First-principles data

compound; space group; case; functional; remark; result
cubic SrF2; Fm-3m; +1.5% shear strain between [001] and [110]; GGA-PBEsol; -; "E_strain 0.227 meV atom⁻¹; shearing stress 0.467 GPa"
ScGaZnO4; R3m, rhombohedral; (0001) in-plane biaxial strain of +1.5%; r²SCAN; -; "E_strain 4.685 meV atom⁻¹; direction-averaged in-plane stress σip (positive for tension) 4.313 GPa"
Cs2ZnF5; P4/mmm, tetragonal; (001) in-plane biaxial strain of -1%; MS-PBEl; -; "E_strain 0.720 meV atom⁻¹; direction-averaged in-plane stress σip (positive for tension) -0.317 GPa"
WO3; Pm-3m, cubic; +2.25% shear deformation between [001] and [110]; DFT-LDA; -; "E_strain 1.476 meV atom⁻¹; shearing stress 1.547 GPa"
rhombohedral Al4C3; R-3m; -3% biaxial strain in the (10-10) plane, other dimensions held; GGA-PBEsol; -; "E_strain 28.48 meV atom⁻¹; direction-averaged in-plane stress σip (positive for tension) -13.86 GPa"
rock-salt CaSe; Fm-3m, cubic; +1.5% strain along [111], no Poisson relaxation; GGA-PBEsol; -; "E_strain 1.491 meV atom⁻¹; tension-positive uniaxial stress 1.307 GPa"
MgCd2S2Se; I-4m2, tetragonal; (001)-plane biaxial strain: +2.4%, cell clamped out of plane; PET-MAD-S 1.6 (machine-learned potential); -; "E_strain 10.42 meV atom⁻¹; direction-averaged in-plane stress σip (positive for tension) 2.606 GPa"
Hg5SSeTe3; R3m, rhombohedral; uniaxially strained by -1% along [0001]; GGA-PBEsol; -; "E_strain 0.553 meV atom⁻¹; tension-positive uniaxial stress -0.562 GPa"
R-Nb2O5; C2/m; -1% uniaxial strain along [010]; DFT-LDA; -; "E_strain 1.035 meV atom⁻¹; tension-positive uniaxial stress -2.229 GPa"
CdSnGeZnO4; Pm, monoclinic; +3% shear deformation between [010] and [001]; optB86b-vdW; -; "E_strain 1.064 meV atom⁻¹; shearing stress 0.772 GPa"
ScInS2; R3m, rhombohedral; (0001) in-plane biaxial strain of -3.6%; PET-OMAD-S (machine-learned potential); -; "E_strain 18.27 meV atom⁻¹; direction-averaged in-plane stress σip (positive for tension) -4.064 GPa"
Rb2PdOSe; Imm2; +5.4% shear strain between [010] and [001]; GGA-PBEsol; -; "E_strain 1.304 meV atom⁻¹; shearing stress 0.330 GPa"
RuNi3Si8; Pm-3m, cubic; (001) in-plane biaxial strain of +0.8%; GGA-PBEsol; doubtful; E_strain 0.659 meV atom⁻¹
ordered Ba0.8Sr0.2Te; R-3m, rhombohedral; uniaxially strained by +2.4% along [0001]; MS-PBEl; -; "E_strain 2.526 meV atom⁻¹; tension-positive uniaxial stress 0.812 GPa"
Cs2Ga2BrCl5; P1, triclinic; (001) in-plane biaxial strain of -1%; GGA-PBEsol; -; "E_strain 0.381 meV atom⁻¹; direction-averaged in-plane stress σip (positive for tension) -0.177 GPa"
BaIr2Cu; R3m, rhombohedral; (0001) in-plane biaxial strain of -3.6%; PET-OMat-S (machine-learned potential); -; "E_strain 63.96 meV atom⁻¹; direction-averaged in-plane stress σip (positive for tension) -12.65 GPa"
hexagonal CdSe; -; (11-20)-plane biaxial strain: +1.6%, cell clamped out of plane; PET-OMAD-S (machine-learned potential); -; "E_strain 4.898 meV atom⁻¹; direction-averaged in-plane stress σip (positive for tension) 1.694 GPa"
InS; R-3m, rhombohedral; (0001) in-plane biaxial strain of -3%; PET-OMAD-S+D3(BJ) (machine-learned potential); -; "E_strain 15.15 meV atom⁻¹; direction-averaged in-plane stress σip (positive for tension) -3.479 GPa"
rutile GeO2; P42/mnm, tetragonal; uniaxially strained by -1% along [110]; GGA-PBEsol; -; "E_strain 1.408 meV atom⁻¹; tension-positive uniaxial stress -4.318 GPa"
rock-salt MgO; -; +4.5% shear deformation between [001] and [110]; GGA-PBEsol; -; "E_strain 8.518 meV atom⁻¹; shearing stress 6.498 GPa"
TiNiGe; Pnma, orthorhombic; (001) in-plane biaxial strain of -0.75%; r²SCAN+rVV10; -; "E_strain 1.467 meV atom⁻¹; direction-averaged in-plane stress σip (positive for tension) -2.348 GPa"
Sc3ZnAl2; P4/mmm, tetragonal; (110)-plane biaxial strain: +3%, cell clamped out of plane; MACE-MPA-0 (machine-learned potential); -; "E_strain 18.64 meV atom⁻¹; direction-averaged in-plane stress σip (positive for tension) 4.713 GPa"
CdSiPBi; I212121, orthorhombic; uniaxially strained by -1.2% along [010]; r²SCAN; -; "E_strain 0.605 meV atom⁻¹; tension-positive uniaxial stress -0.614 GPa"
Bi2O2S; P-3m1, trigonal; (0001) in-plane biaxial strain of +2%; r²SCAN; -; "E_strain 6.219 meV atom⁻¹; direction-averaged in-plane stress σip (positive for tension) 2.745 GPa"
BaBi2Al2O7; R32, rhombohedral; (0001)-plane biaxial strain: +1.5%, cell clamped out of plane; AM05; -; "E_strain 3.506 meV atom⁻¹; direction-averaged in-plane stress σip (positive for tension) 1.995 GPa"
chalcopyrite MgSiP2; I-42d; -1% uniaxial strain along [110]; BLYP; -; "E_strain 0.644 meV atom⁻¹; tension-positive uniaxial stress -0.931 GPa"
GaAl5PAs5; P3m1, trigonal; (0001) in-plane biaxial strain of +2.4%; PET-OMAD-S (machine-learned potential); -; "E_strain 12.29 meV atom⁻¹; direction-averaged in-plane stress σip (positive for tension) 3.503 GPa"
MgSbO2F; P21/m, monoclinic; uniaxially strained by -2% along [001]; BEEF-vdW; -; "E_strain 1.422 meV atom⁻¹; tension-positive uniaxial stress -1.538 GPa"
Na3TeF; Pm-3m, cubic; (001) in-plane biaxial strain of -2.4%; r²SCAN; -; "E_strain 5.811 meV atom⁻¹; direction-averaged in-plane stress σip (positive for tension) -2.009 GPa"
Pb5SnTe6; C2/m, monoclinic; (100)-plane biaxial strain: +2.25%, cell clamped out of plane; GGA-PBEsol; -; "E_strain 9.934 meV atom⁻¹; direction-averaged in-plane stress σip (positive for tension) 2.040 GPa"
HfRhNiCu; Pmmm, orthorhombic; (001) in-plane biaxial strain of +1.6%; GAM; doubtful; E_strain 5.272 meV atom⁻¹
Na2HgO2; I4/mmm; -0.5% uniaxial strain along [100]; GGA-PBEsol; -; "E_strain 0.136 meV atom⁻¹; tension-positive uniaxial stress -0.353 GPa"